## rhombohedral Hf4O in R-3, Va_Hf^{0} center (14-fold site), O-rich environment, 30 atoms per supercell
SevenNet-0 (machine-learned potential) results
defect formation energy: 0.39 eV

## monoclinic In2Al5P2As5 in Cm, P_As^{0} center (site 3 of 5), 42-atom simulation cell, with respect to the elemental phases
SCAN+rVV10 results
remark: doubtful: it includes the strain energy of another functional's geometry
defect formation energy: -0.19 eV

## ZrTa3C4 in R-3m, neutral O interstitial, 32-atom cell, from the pure elements
r²SCAN results
defect formation energy: 1.35 eV

## HfPdZn4 in P4/mmm, neutral Pd-on-Zn antisite (13-fold site), 24-atom cell, from the pure elements
r2SCAN+SOC results
defect formation energy: -0.92 eV

## SnGe3S2Se2 in R3m, neutral Sn-on-Ge antisite (site 2 of 3), 32-atom cell, from the pure elements
LDA results
remark: doubtful: it includes the strain energy of another functional's geometry
defect formation energy: -0.22 eV

## tetragonal Nb7Mo in P4/mmm, Va_Nb^{0} center (site 1 of 4), Mo-rich environment, 32 atoms per supercell
r²SCAN results
defect formation energy: 2.95 eV

## β-BiI, Va_I^{0} center (site 2 of 2), Bi-rich environment, 24 atoms per supercell
PET-OMat-S+D3(BJ) (machine-learned potential) results
defect formation energy: 1.05 eV

## hexagonal Nb2Mn3Ir in P63/mmc, Ir_Mn^{0} center, 36-atom simulation cell, with respect to the elemental phases
r²SCAN results
remark: doubtful: the cells may be in different spin or electronic states, so their differences needn't come from the stated change
defect formation energy: -0.76 eV

## Ti6ZnTe2 in P-62m, neutral Zn-on-Ti antisite (11-fold site), 27-atom cell, from the pure elements
LDA results
remark: doubtful: it includes the strain energy of another functional's geometry
defect formation energy: 1.24 eV

## rhombohedral Pd3AgSe6 in R3, Se_Pd^{0} center (site 2 of 3), 40-atom simulation cell, with respect to the elemental phases
LDA results
remark: doubtful: it includes the strain energy of another functional's geometry
defect formation energy: 1.34 eV

## monoclinic Cd5ZnS5Se in Cm, Va_Cd^{0} center (site 2 of 5), 36-atom simulation cell, with respect to the elemental phases
r²SCAN results
defect formation energy: 4.46 eV

## Sr2LuWO6 in C2/m, neutral Sr interstitial, 30-atom cell, from the pure elements
r2SCAN+D3(BJ) results
remark: doubtful: it includes the strain energy of another functional's geometry
defect formation energy: 5.05 eV

## tetragonal TiFePt2 in P4/mmm, Fe_Ti^{0} center, 32-atom simulation cell, with respect to the elemental phases
PET-OMat-S (machine-learned potential) results
defect formation energy: 1.93 eV

## orthorhombic MnFe5CoNi in Immm, Ni_Co^{0} center, 32-atom simulation cell, with respect to the elemental phases
optPBE-vdW results
remark: doubtful: it includes the strain energy of another functional's geometry
defect formation energy: 0.28 eV

## monoclinic MgCdSSe in Cm, Va_Mg^{0} center (next to 1 S and 3 Se), 36-atom simulation cell, with respect to the elemental phases
PBEsol results
defect formation energy: 5.12 eV

## tetragonal Cs2ThBr5I in I4mm, H_i^{0} center, 36-atom simulation cell, with respect to the elemental phases
MACE-MPA-0 (machine-learned potential) results
defect formation energy: 2.25 eV

## Ba5Bi3O in Fmmm, neutral Ba vacancy (12-fold site), 36-atom cell, from the pure elements
r2SCAN+D3(BJ) results
defect formation energy: 3.01 eV

## tetragonal Ba2Ga3Sn5 in P-4m2, Va_Ba^{0} center, 30-atom simulation cell, with respect to the elemental phases
HSE06 results
remark: doubtful: it includes the strain energy of another functional's geometry
defect formation energy: 2.64 eV

## Sr2Mg4InGe3 in P-4m2, neutral Ge vacancy (4-fold site), 30-atom cell, from the pure elements
PET-OMAD-S (machine-learned potential) results
defect formation energy: 1.29 eV

## tetragonal SrAg6Sn2 in P4/mmm, Va_Sr^{0} center, 36-atom simulation cell, with respect to the elemental phases
r²SCAN results
remark: doubtful
defect formation energy: 3.38 eV

## monoclinic Hf4Ta2Al3C3 in C2/c, Al_Ta^{0} center, 24-atom simulation cell, with respect to the elemental phases
PBEsol results
defect formation energy: 1.88 eV

## full-Heusler NbNi2Sn, Va_Ni^{0} center, 32-atom simulation cell, with respect to the elemental phases
OFR2 results
remark: doubtful: it includes the strain energy of another functional's geometry
defect formation energy: 0.50 eV

## Hf4TiS4Se6 in P3m1, neutral Hf vacancy (site 4 of 4), 45-atom cell, from the pure elements
rVV10 results
defect formation energy: 6.80 eV

## trigonal Au3Ag7Zn in P3, Va_Ag^{0} center (next to 7 Ag, 2 Au and 2 Zn), 33-atom simulation cell, with respect to the elemental phases
MACE-MPA-0 (machine-learned potential) results
defect formation energy: 0.64 eV